First-principles data

gaseous HfCp2Br2 (name: dibromobis(cyclopentadienyl)hafnium) was studied in ωB97M-V//ωB97X-D3(BJ), where its change in the cation's energy on relaxing from the neutral's geometry equals -0.19 eV and its change in the anion's energy on relaxing from the neutral's geometry equals -0.34 eV.

gaseous SnCl2Br (name: bromodichlorotin) was studied in ωB97M-V//ωB97X-D3(BJ), where its change in the cation's energy on relaxing from the neutral's geometry equals -0.95 eV and its change in the anion's energy on relaxing from the neutral's geometry equals -0.75 eV.

gaseous AuBr (name: gold monobromide) was studied in ωB97M-V//ωB97X-D3(BJ), where its change in the cation's energy on relaxing from the neutral's geometry equals 0.00 eV and its change in the anion's energy on relaxing from the neutral's geometry equals -0.13 eV.

Within ωB97M-V//ωB97X-D3(BJ), gaseous TeH(vinyl) (name: hydrido(vinyl)tellurium) is found to have a change in the cation's energy on relaxing from the neutral's geometry of -0.14 eV.

gaseous MoCl5 (name: molybdenum pentachloride) was studied in ωB97M-V//ωB97X-D3(BJ), where its change in the cation's energy on relaxing from the neutral's geometry equals -0.11 eV and its change in the anion's energy on relaxing from the neutral's geometry equals -0.38 eV.

Within ωB97M-V//ωB97X-D3(BJ), gaseous Rh(CO)(NH3) (name: ammine(carbonyl)rhodium) (remark: a ground state's spin is unsure) is found to have a change in the cation's energy on relaxing from the neutral's geometry of -0.20 eV.

gaseous ZrCl3(NH2) (name: amidotrichlorozirconium) was studied in ωB97M-V//ωB97X-D3(BJ), where its change in the cation's energy on relaxing from the neutral's geometry equals -0.71 eV and its change in the anion's energy on relaxing from the neutral's geometry equals -0.49 eV.

Within ωB97M-V//ωB97X-D3(BJ), gaseous InMe(nBu) (name: butyl(methyl)indium) is found to have a change in the cation's energy on relaxing from the neutral's geometry of -1.10 eV and a change in the anion's energy on relaxing from the neutral's geometry of -0.41 eV.

gaseous Y(tBu)Cl2 (name: (tert-butyl)dichloroyttrium) was studied in ωB97M-V//ωB97X-D3(BJ), where its change in the cation's energy on relaxing from the neutral's geometry equals -0.77 eV and its change in the anion's energy on relaxing from the neutral's geometry equals -0.36 eV.

Within ωB97M-V//ωB97X-D3(BJ), gaseous C2F6 (name: hexafluoroethane) is found to have a change in the cation's energy on relaxing from the neutral's geometry of -1.71 eV.

Within ωB97M-V//ωB97X-D3(BJ), gaseous SiH(NMe2)3 (name: tris(dimethylamino)silane (3DMAS)) is found to have a change in the cation's energy on relaxing from the neutral's geometry of -0.34 eV.

Within ωB97M-V//ωB97X-D3(BJ), gaseous Hf(NH2)(NMe2)3 (name: amidotris(dimethylamido)hafnium) is found to have a change in the cation's energy on relaxing from the neutral's geometry of -0.66 eV.

gaseous GaMeCl2 (name: dichloro(methyl)gallium) was studied in ωB97M-V//ωB97X-D3(BJ), where its change in the cation's energy on relaxing from the neutral's geometry equals -0.74 eV.

gaseous BCl2(OH) (name: dichloro(hydroxy)borane) was studied in ωB97M-V//ωB97X-D3(BJ), where its change in the cation's energy on relaxing from the neutral's geometry equals -0.49 eV.

gaseous Ga(NMe2)3 (name: tris(dimethylamido)gallium) was studied in ωB97M-V//ωB97X-D3(BJ), where its change in the cation's energy on relaxing from the neutral's geometry equals -0.38 eV.

gaseous Rh(Me-amd) (name: (N,N'-dimethylacetamidinato)rhodium) was studied in ωB97M-V//ωB97X-D3(BJ) (remark: a ground state's spin is unsure), where its change in the cation's energy on relaxing from the neutral's geometry equals -0.18 eV.

Within ωB97M-V//ωB97X-D3(BJ), gaseous Ru(allyl)2 (name: bis(allyl)ruthenium) (remark: a ground state's spin is unsure) is found to have a change in the cation's energy on relaxing from the neutral's geometry of -0.53 eV.

gaseous NbCl5 (name: niobium pentachloride) was studied in ωB97M-V//ωB97X-D3(BJ), where its change in the cation's energy on relaxing from the neutral's geometry equals -1.14 eV and its change in the anion's energy on relaxing from the neutral's geometry equals -0.35 eV.

gaseous IrCp(CO)(NCMe) (name: (acetonitrile)(carbonyl)(cyclopentadienyl)iridium) was studied in ωB97M-V//ωB97X-D3(BJ), where its change in the cation's energy on relaxing from the neutral's geometry equals -0.19 eV.

Within ωB97M-V//ωB97X-D3(BJ), gaseous CF3CO (name: trifluoroacetyl radical) is found to have a change in the cation's energy on relaxing from the neutral's geometry of -1.49 eV and a change in the anion's energy on relaxing from the neutral's geometry of -0.56 eV.

gaseous Ti(NHMe)(OMe)3 (name: trimethoxo(methylamido)titanium) was studied in ωB97M-V//ωB97X-D3(BJ), where its change in the cation's energy on relaxing from the neutral's geometry equals -0.98 eV.

gaseous In(NH2) (name: amidoindium) was studied in ωB97M-V//ωB97X-D3(BJ), where its change in the cation's energy on relaxing from the neutral's geometry equals -0.73 eV.

Within ωB97M-V//ωB97X-D3(BJ), gaseous V(NMe2)2 (name: bis(dimethylamido)vanadium) is found to have a change in the cation's energy on relaxing from the neutral's geometry of -0.43 eV.

Within ωB97M-V//ωB97X-D3(BJ), gaseous MoH (name: molybdenum monohydride) is found to have a change in the cation's energy on relaxing from the neutral's geometry of -0.02 eV.